Calculated properties

With r²SCAN, we obtain for Zr4NiGa (space group P4/mcc) (at 6 GPa) a change in volume of -4.652 %.